hydrogen-terminated silicon (111) with one hydrogen atom on each outermost silicon atom, surface Si atom (bonded to H and 3 Si, and to B of the adsorbate; level with the adsorbate-free surface's top heavy atom) beside intact adsorbed BH3, adsorbed at an areal density of 0.87/nm²
functional: r²SCAN on r²SCAN+rVV10 geometries
net Bader charge of the silicon atom in the ground state: 0.52 e
Q_Bader of Si (final state, incl. core-hole charge): -0.75 e

bare Pnma-NiSi(010) (shortest cell edge along b), surface Si atom (bonded to 4 Ni and Si, and to C of the adsorbate; level with the adsorbate-free surface's top heavy atom) beside intact adsorbed RuCp2, adsorbed at an areal density of 0.89/nm²
functional: r²SCAN on r²SCAN+rVV10 geometries
remark: the thin slab distorts; the surface is metastable, as it has a lower form; partly dissociated, with a bond stretched by over 18%
net Bader charge of the silicon atom in the ground state: 0.82 e
Q_Bader of Si (final state, incl. core-hole charge): -0.05 e

bare 4H-SiC(11-20), Si atom (bonded to 3 C and Cl) of intact adsorbed SiMe3Cl, adsorbed at an areal density of 0.93/nm²
functional: r²SCAN on r²SCAN+rVV10 geometries
remark: at best metastable, as a reacted form is lower; less sure, as electrons probably drifted into a level that the hole pulls down
Q_Bader of Si (final state, incl. core-hole charge): 1.78 e
adsorbate's uptake of Bader electrons in response to core ionisation (overstates the charge transfer): 0.20

amorphous Si3N4 with 4.3 F and 4.3 NH per nm², surface Si atom (bonded to 4 N, and to N of the adsorbate; 1.5 Å below the adsorbate-free surface's top heavy atom) beside intact adsorbed pyridine, coverage 0.86 per nm²
functional: r²SCAN on r²SCAN+rVV10 geometries
remark: one small patch, and a learned potential made the glass; the surface is metastable, as it has a lower form
net Bader charge of the silicon atom in the ground state: 3.06 e
Q_Bader of Si (final state, incl. core-hole charge): 2.87 e